First-principles data

We ran rev-vdW-DF2 on an ordered monolayer of the thiol C18H38S (R-SH → RS* + H*, R = octadecyl, H* on a surface anion) on clean MgO(100) surface (3.25 molecules per nm², 2 per cell) (remark: not checked against measurements; protons moved, so the layer isn't quite the equation's product) and found that its reaction energy per molecule relative to the uncoated surface and gas-phase molecules (negative = favorable) is -1.98 eV and its reaction energy per unit area relative to the uncoated surface and gas-phase molecules (negative = favorable) is -6.4 eV/nm².
When the aqueous cleavage of the Ge-Ge bond of GeH(OH)2-GeH3 (a cluster model of germanium) by HF2⁻ with NH4⁺ (3 further explicit waters, etchant at 1 mol/L, its parts already together, associative path) is calculated with PBE0-D3(BJ)/SMD//B3LYP-D4 (remark: this method missed its lab check), the Gibbs free energy of the reactant complex relative to the separated reactants at 25 °C is 14.1 kJ/mol, the G(TS1) − G(separated reactants) for Ge–F formation at 25 °C is 47.0 kJ/mol, the ΔG for forming the first intermediate, an adduct, from the separate reactants at 25 °C is 42.4 kJ/mol, the relative Gibbs energy of TS2 (Ge-Ge cleavage, 25 °C, separated reactants = 0) is 131.5 kJ/mol, the Gibbs free energy of the second intermediate (bond cleaved, new group on the central atom) relative to the separated reactants at 25 °C is 118.2 kJ/mol and the relative Gibbs energy of the third transition state (hydrogen transfer, 25 °C, separated reactants = 0) is 118.5 kJ/mol.
When a free-standing 0.83 nm thick (101) film of IrSi (space group Pnma) (12 atomic layers, both faces Ir-terminated and cut 0.21 Å above the next Si layer, 300 K, current along [10-1]) is calculated with PBEsol on rescaled r2SCAN geometries (remark: not checked against measurements; functionals differ widely on its moments), the width-normalized ballistic conductance at ΔE$_F$ = -0.2 eV is 3.54 G₀/nm, the width-normalized ballistic conductance at ΔE$_F$ = -0.1 eV is 3.92 G₀/nm, the width-normalized ballistic conductance at ΔE$_F$ = +0.1 eV is 4.04 G₀/nm and the width-normalized ballistic conductance at ΔE$_F$ = +0.2 eV is 4.22 G₀/nm.
When the band of the Hf-O stretch of O bonded to Hf and Zr (one mode per cell) at the reacting site after the step O-HfCl3* + H2O → O-HfCl2(OH)* + HCl (earlier: HfCl4 binds at O-H and loses Cl as HCl) on ZrO$_2$($\bar{1}$11) (monoclinic, hydroxylated, 4.5 bridging OH/nm²) (1.3 nm² cell) is calculated with r2SCAN+rVV10 (remark: the product may have lower forms), the mean length of the bonds involved in the stretch is 1.917 Å, the Cartesian interatomic force constant along the bond is 19.9 eV/Å² and the contribution of the assigned motion to the band is 60 %.
When an H atom (neighbours Zn at 1.63 Å (which has 4 O), Zn at 1.71 Å (3 O); nearest O at 2.51 and 2.55 Å) at interstitial H (charge -1; as H on metal; nearest metals Zn at 1.6 Å, Zn at 1.7 Å, In at 2.8 Å, Zn at 2.8 Å and Zn at 3.3 Å) in amorphous indium zinc oxide with an atomic In:Zn ratio of 1:2 is calculated with HSE06 on r2SCAN geometries (remark: such values missed their lab check, which had only other elements; a learned potential made the glass; usually not the lowest form at this charge), the ²H quadrupole coupling constant C_Q is 0.046 MHz and the η (EFG) is 0.84.
When a Ga atom (bonded to 4 O; 3.26 Å from the defect) at an O vacancy holding two H (charge +2; as one H on metal and a hydroxyl; the missing O was bonded to 1 In, 1 Ga and 1 Zn; nearest metals Zn at 1.9 Å, Ga at 2.1 Å, In at 2.9 Å, Ga at 3.3 Å and Ga at 3.3 Å) in a-InGaZnO (In:Ga:Zn = 1:2:1) is calculated with r2SCAN (remark: such values missed their lab check; a learned potential made the glass), the ⁷¹Ga quadrupolar coupling constant C_Q is 14.4 MHz and the η (EFG) is 0.62.
When the gas-phase reaction Sc(Me-amd)3 → Sc(CH3NC(CH3)NCH2)(Me-amd) + HMe-amd (HMe-amd: N,N'-dimethylacetamidine, Me-amd: N,N'-dimethylacetamidinate) is calculated with transition-state theory on ωB97M(2)//PBE0-D3(BJ) with Lindemann falloff (remark: the same calculation in ωB97M-V missed its lab check on main-group rates; the saddle lies below the separated products; a bond opens before this saddle, over an unknown barrier), the lg(k$_{upper}$ / s⁻¹) at 300 °C, 100 Pa of N$_2$ is -8.8.
When one triplet O2 molecule in Si$_{40}$O$_{70}$ model of amorphous SiOₓ with x = 1.75 (at one cell's lowest site, centred 3.24 Å from the nearest atom of the undisturbed glass, closest contact O to O 3.17 Å, at rest) is calculated with r2SCAN+rVV10 (remark: the glass is a bond-switching model; the search can miss sites where the gas takes an electron or reacts), the highest harmonic normal-mode frequency of the gas species with the glass network fixed is 1640 cm⁻¹, the harmonic wavenumber ν̃ of the 2nd highest guest mode in a rigid glass matrix is 70 cm⁻¹, the 3rd highest harmonic vibrational wavenumber of the guest in the rigid glass is 60 cm⁻¹, the 4th largest harmonic wavenumber of the guest species with the host immobilized is 50 cm⁻¹ and the 5th largest harmonic wavenumber of the guest species with the host immobilized is 30 cm⁻¹.
When V solute in TaSi$_2$ (space group P6$_2$22) (rich limits set by the pure elements or spontaneous vacancies, ignoring other compounds) is calculated with PBEsol on r2SCAN geometries (remark: not checked against measurements), the equilibrium E$_a$ for interstitial diffusion from the ground-state site, Ta-rich is 4.97 eV and the equilibrium E$_a$ for interstitial diffusion from the ground-state site, Si-rich is 6.72 eV.
We ran HSE06 on r2SCAN geometries on a Zn atom (bonded to 4 O; 3.94 Å from the defect) at an O vacancy holding one H (charge -1; as H on metal; the missing O was bonded to 2 Ga and 1 Zn; nearest metals Zn at 1.8 Å, Ga at 1.9 Å, Ga at 2.1 Å, Zn at 2.7 Å and Ga at 3.4 Å) in amorphous gallium zinc oxide with an atomic Ga:Zn ratio of 1:2 (remark: such values missed their lab check; a learned potential made the glass; metals trap two of the electrons, and in HSE06 such forms are almost never as stable as charge +1) and found that its ⁶⁷Zn NMR quadrupolar coupling parameter C_Q is 32.3 MHz.
When the recoil ejection of H from the surface of HCl-modified (2.8 nm⁻²) reconstructed a-SiO$_2$ surface with free OH (kick along the outward normal to the H atom and not to its ligands, which has 1 H-Cl bond to the surface or its ligands and lies 0.90 Å below the highest atom, 1.45 nm² cell at 0 K) is calculated with HSE06 on r2SCAN geometries (remark: not checked against measurements; a learned potential made the glass), the ΔE for removal of neutral H to infinity (all atoms frozen) is 4.71 eV.
We ran optB88-vdW on rev-vdW-DF2 geometries on an ordered monolayer of the amine C18H39N (R-NH2 → RNH2*, R = octadecyl) on bare β-Mo$_2$N-type tetragonal W$_2$N(001) (3.64 molecules per nm², 2 per cell) (remark: this kind of calculation missed its lab check; such changes were mostly too negative; noisy by about 0.05 eV) and found that its work-function modification Δϕ due to the coating is -2.17 eV.
When the reaction O-Sn(OMe)3* + H2O → O-Sn(OH)(OMe)2* + MeOH (co-reactant's ligand exchange; following O-H* + Sn(OMe)4 → O-Sn(OMe)3* + MeOH; the grafted Sn is bonded to one O and one OH of the surface) on hydroxylated rutile SnO2(110), with 4.7 terminal OH and 4.7 bridging OH per nm² (1.29 nm² cell) is calculated with RPBE//r2SCAN+rVV10 (remark: r2SCAN+rVV10 missed its lab check on barriers; a barrierless path may exist; a lower path may exist; sensitive to the slab's thickness; the starting surface has a lower form), the barrier height ΔE‡ referenced to the adsorbed reactant state is 0.51 eV, the transition-state energy relative to the separated reactants is 0.22 eV, the transition-state energy relative to the adsorbed products is 0.24 eV and the effective activation barrier E$_{eff}$ (maximum height of any state above any preceding state, desorption included) is 0.51 eV.
When an O atom (bonded to H and C, and to Ti of the surface; donating an H bond to F) of intact adsorbed MeOH on fluorinated rutile TiO$_2$(110) surface (5.2 terminal F/nm², 5.2 bridging F/nm²) (coverage 0.87 per nm²) is calculated with r2SCAN ΔSCF on r2SCAN+rVV10 geometries (remark: not checked against measurements; one of several forms of this termination; the surface is metastable, as it has a lower form), the O 1s core-level shift (CLS) with respect to O bonded to H and C in gas-phase MeOH is 0.54 eV, the initial-state part of the O 1s shift (relative to O bonded to H and C in gaseous MeOH) is 2.94 eV and the final-state (screening) part of the O 1s shift (relative to O bonded to H and C in gaseous MeOH) is -2.40 eV.
We ran r2SCAN on C_Si near the interface of SiO$_2$ with the polar (0001) and (000-1) faces of 4H-SiC (1.4 Å into the 4H-SiC from interface 2, the C face, (000-1), of 4H-SiC against SiO2) (remark: one site in one model; one charge is only metastable; includes a wider rearrangement of the stack; the same calculation in HSE06 missed its lab check) and found that its (0/-2) charge transition level above the VBM of 4H-SiC is 2.94 eV and its (-1/-2) charge transition level above the VBM of 4H-SiC is 2.89 eV.
We ran r2SCAN on an O atom (bonded to 1 Ga and 3 Zn at 1.85 to 2.11 Å) in amorphous gallium zinc oxide with an atomic Ga:Zn ratio of 1:1 (defect-free, quenched sample 6) (remark: such values missed their lab check; a learned potential made the glass) and found that its ¹⁷O QCC (C_Q) is 3.02 MHz and its η (EFG) is 0.68.
We ran r2SCAN with HSE06 band edges + a hydrogenic model with r2SCAN's band mass on the point defect La$_{\mathrm{Mg}}$ in Zn$_3$MgSe$_4$ (space group P$\bar{4}$3m) (an ordered alloy, in the growth that favours it most, with chemical potentials relative to the elements of -3.31 eV for La and -1.26 eV for Mg) (remark: not checked against measurements) and found that its formation energy E$_f$ of the defect with charge 0 for a Fermi level at the top of the valence band is 2.69 eV.
We ran r2SCAN+rVV10 on TiN(100) + 1.4 S/nm² (adsorbed on the bare surface) (0.71 nm² cell) (remark: a rebuilt layer, which a real surface needn't reach) and found that its pre-modification mean Bader charge of surface Ti that becomes bonded to 1 added S is 1.84 e, its mean net atomic charge (Bader) after modification, surface Ti with 1 added S neighbours is 1.88 e, its pre-modification average Ti–N back-bond distance (bonds that remain unbroken) at surface Ti sites that bind 1 added S is 2.119 Å and its mean interatomic distance along intact Ti–N back bonds in the modified surface, for surface Ti binding 1 added S is 2.174 Å.
When the reaction Rh(Me-amd)(CO)2* → Rh(Me-amd)(CO)* + CO* on Rh(111) precovered with 15.9 Zn per nm² (1.57 nm² cell, Me-amd: N,N'-dimethylacetamidinate) is calculated with RPBE//rev-vdW-DF2 (remark: the barrier may be too high, as the path starts above the reactants' lowest state; the reactant is unbound in this method, so this means little), the forward barrier E$_a$,fwd, referenced to the adsorbed reactant is 0.97 eV.
When the reaction Cu(P(CH3)3)(acac)* → Cu(CH3C(O)CHC(CH2)O)(P(CH3)3)* + H* on Al-terminated θ-CuAl2(001) precovered with 16.4 H per nm² (1.83 nm² cell, acac: acetylacetonate) is calculated with harmonic transition-state theory on r2SCAN+rVV10//rev-vdW-DF2 (remark: the same calculation in rev-vdW-DF2 missed its lab check on clean surfaces' barriers; the surface itself rearranges; the layer rearranges into a higher form than its reference, and a lower one may exist; may include a further rebuilding of the surface; a lower path, on which other bonds change too, may exist; may be too fast, as any rise to the separated fragments isn't counted), the log10 of the reactive sticking probability at 300 °C, assuming no blocking by the layer is -0.9.
When the reaction Cl* + H* → HCl(g) (recombinative desorption) at neighbouring atoms of two dimers in one row (Si-Cl and Ge-H) on (001)-(2×1) surface of Si$_{0.75}$Ge$_{0.25}$ strained to silicon (−1.0%), hydrogen-terminated away from the reaction site (2.36 nm² cell) is calculated with r2SCAN+rVV10 (remark: one random arrangement of the alloy; the saddle may be that of another motion), the d(Cl–H) at the TS (bond formed) is 1.29 Å, the TS bond length of the Ge–H bond that is cleaved is 4.81 Å, the TS bond length of the Si–Cl bond that is cleaved is 3.69 Å and the lower limit of the transition-state imaginary frequency is 126 cm⁻¹.
We ran LAK ΔSCF on r2SCAN geometries on an In atom (neighbours O at 2.10, 2.16, 2.17 and 2.36 Å; H at 1.85 Å; nearest metal Zn at 2.96 Å; 1.85 Å from the defect) at an O vacancy with one H 3.6 Å away (charge -1; as H on metal; the missing O was bonded to 3 In and 1 Zn; the metals nearest to the vacant site are In at 1.7 Å, In at 2.0 Å, In at 2.3 Å, In at 3.5 Å and In at 3.9 Å) in a-InGaZnO (In:Ga:Zn = 10:1:1) (remark: not checked against measurements; a learned potential made the glass; it may ionize in a larger cell; metals trap two of the electrons, and in HSE06 such forms are almost never as stable as charge +1; without the cell's charged background, about 0.2 eV higher per unit of positive charge) and found that its XPS chemical shift ΔE$_b$ of the In 3d level relative to its mean in the defect-free film is 0.19 eV.
We ran r2SCAN on SrF$_2$ (space group Fm$\bar{3}$m) (fluorite-type structure, in shear on (001) along [100], other stresses relaxed) and found that its stiffness of the softest long-wavelength acoustic mode at a shear strain of 21% is 19.3 GPa and its stiffness of the softest long-wavelength acoustic mode at a shear strain of 24.5% is 14.2 GPa.
When MoH2Cp2 adsorbed on Mo(110) precovered with 10.3 CO per nm² (1.75 nm² cell) is calculated with rev-vdW-DF2 (remark: an adsorbate's ring lies on the surface, and has nearly left its metal; an adsorbed state may be short-lived), the shortest adsorbate-surface Mo-Mo bond length is 2.75 Å, the smallest bond length between C of the adsorbate and Mo of the surface is 2.14 Å, the smallest bond length between H of the adsorbate and Mo of the surface is 1.89 Å, the length of the longest C-C bond within the adsorbed species is 1.51 Å, the max. Mo-C bond length (adsorbate) is 2.47 Å and the max. Mo-H bond length (adsorbate) is 2.08 Å.
We ran r2SCAN+rVV10 on a bilayer of WSiGeN4 (N-Si-N-W-N-Ge-N from the bottom) on MoSi2N4 with its upper layer shifted 1/6 of the cell's long diagonal from AbBcBbA AbBcBbA stacking (sites lettered from the bottom, anions in capitals, strained to a common lattice, AbBcBbA BcCaCcB is at 1/3) (remark: not checked against measurements) and found that its energy relative to AbBcBbA BcCaCcB stacking is 40.13 meV per unit cell, its interlayer distance between facing atomic planes is 3.260 Å and its potential step (top vacuum minus bottom vacuum) is -529.0 mV.
When the breaking of the Si-Ge bond in a cluster model of SiGe, Si(OH)$_3$-Ge(GeH$_3$)$_3$, on reaction with OH⁻ in the aqueous phase (3 further explicit waters, etchant at 1 mol/L, associative path) is calculated with r2SCAN-D4/SMD//B3LYP-D4 (remark: this method missed its lab check; in ωB97M-V/SMD it lies below a neighboring minimum, so is no barrier from that side), the ΔG‡(TS2) with respect to the separated reactants for Si–Ge bond scission at 25 °C is -5.1 kJ/mol.
When the reaction Ru(cymene)(tmm)* → Ru(cyclo[C(CH(CH3)2)CHCHC(CH2)CHCH])(tmm)* + H* on Ru(0001) precovered with 1.9 tmm per nm² (1.59 nm² cell, cymene: p-cymene, tmm: trimethylenemethane) is calculated with harmonic transition-state theory on optB88-vdW//rev-vdW-DF2 (remark: the same calculation in rev-vdW-DF2 missed its lab check on clean surfaces' barriers; the barrier may be too high, as the path starts above the reactants' lowest state; any barrier to entering the layer is left out; may be too fast, as any rise to the separated fragments isn't counted), the log10 of the reactive sticking probability at 300 °C, assuming no blocking by the layer is -3.5.
We ran rev-vdW-DF2//r2SCAN+rVV10 on GaAs(110) + 3.0 Cl/nm² (adsorbed on the bare surface) (1.35 nm² cell) (remark: a rebuilt layer, which a real surface needn't reach; r2SCAN+rVV10 missed its lab check on level shifts) and found that its change in vacuum level on surface modification, aligned to the potential in the slab interior is 0.84 eV.
When Sc$_{\mathrm{Hf}}$-Sc$_{\mathrm{Hf}}$ in ZrHfO$_4$ (space group Pc) (polar orthorhombic phase, Hf and Zr in alternate (001) planes, charge -1, spin 1/2, about C1 symmetry) is calculated with HSE06 (remark: this charge is never the stable one), the N↑ − N↓ summed over all Hf atoms is 0.00 electrons, the N↑ − N↓ summed over all O atoms is 1.04 electrons, the N↑ − N↓ summed over all Sc atoms is -0.02 electrons and the N↑ − N↓ summed over all Zr atoms is -0.02 electrons.
When Ge$_{\mathrm{Si}}$-S$_{\mathrm{Si}}$ in c-Si (net spin 1 μB at charge +1 and 0 μB at charge 0) is calculated with r2SCAN (remark: such energies were too low in their lab check), the vertical emission energy for radiative capture of an electron by the defect in charge state +1 is 0.13 eV, the E$_{opt}$ (vertical), electron photoionization to the conduction band from charge 0 is 0.19 eV, the vertical emission energy for radiative hole capture at charge state 0 is 0.59 eV and the vertical absorption energy for exciting a valence band electron to the defect at charge +1 is 0.64 eV.
When a surface Al atom (bonded to 3 N, and to W of the adsorbate; 0.1 Å above the adsorbate-free surface's top heavy atom) beside reacted W(CO)6 (split into C6O5W (on Al and N) and O (on Al)) on clean AlN(10$\bar{1}$0) (coverage 1.08 per nm²) is calculated with r2SCAN on r2SCAN+rVV10 geometries (remark: other products may be lower), the ground-state Bader charge of Al is 2.33 e and the q$_{Bader}$(Al) with the core hole (hole charge included) is 2.22 e.
We ran HSE06 on r2SCAN geometries on a Zn atom (bonded to 5 O; 3.63 Å from the defect) at an O vacancy (charge +2; the missing O was bonded to 4 In; nearest metals In at 2.4 Å, In at 2.4 Å, In at 2.7 Å, In at 2.9 Å and Zn at 3.6 Å) in amorphous indium zinc oxide with an atomic In:Zn ratio of 2:1 (remark: such values missed their lab check; a learned potential made the glass) and found that its ⁶⁷Zn NMR quadrupolar coupling parameter C_Q is 29.2 MHz.